| compound | symmetry | functional | highest phonon energy [meV] |
|---|---|---|---|
| Heusler YAu2In | #225 | r²SCAN | 20 |